Task: estimate the transition-state theory on RPBE//r2SCAN+rVV10 result for the reaction CH3* + H* → CH4(g) (recombinative desorption) at the two atoms of one dimer (Si-CH3 and Ge-H) on Cl-terminated Si(001)-2×1 (except at the reaction site) (2.36 nm² cell) (remark: r2SCAN+rVV10 missed its lab check on barriers; a higher saddle may lie on the way; other bonds change too; the surface rearranged as it relaxed).
Answer: log10 of the rate constant of crossing the barrier in s⁻¹ (400 °C) -3.0, log10 of the rate constant of crossing the barrier in s⁻¹ (600 °C) 0.8, log10 of the rate constant of crossing the barrier in s⁻¹ (800 °C) 3.2 and log10 of the rate constant of crossing the barrier in s⁻¹ (1000 °C) 4.8

Task: estimate the transition-state theory on HSE06-D3(BJ)//r2SCAN+rVV10 result for the etch step (*O)3Si(SH) + HF(g) + H2O(g) → (*O)2SiF(SH) + *OH + H2O(g) (HF breaking the Si-O back bond, with H2O as the proton's relay) on α-cristobalite SiO2(101) with 4.9 single silanols per nm² (1.63 nm² cell) (remark: r2SCAN+rVV10 missed its lab check on barriers; the products lie above the transition state).
Answer: log10 of the rate constant of crossing the barrier in s⁻¹ (from the adsorbed state, 25 °C) -13.5, log10 of the rate constant of crossing the barrier in s⁻¹ (from the adsorbed state, 250 °C) -2.1 and log10 of the rate constant of crossing the barrier in s⁻¹ (from the adsorbed state, 600 °C) 4.0

Q: What does transition-state theory on RPBE//r2SCAN+rVV10 give for the etch step (*Si)SiBr3 → *SiBr + SiBr2(g) (SiBr2 leaving; once the site has reacted with 2 HBr) on Si(100)(2×1) with two H atoms per dimer (one on each Si) (1.18 nm² cell) (remark: r2SCAN+rVV10 missed its lab check on barriers; the products lie above the transition state; the saddle may be that of another motion)?
A: The log10 of the rate constant of crossing the barrier in s⁻¹ (25 °C) is -5.9, the log10 of the rate constant of crossing the barrier in s⁻¹ (250 °C) is 2.3 and the log10 of the rate constant of crossing the barrier in s⁻¹ (600 °C) is 6.6.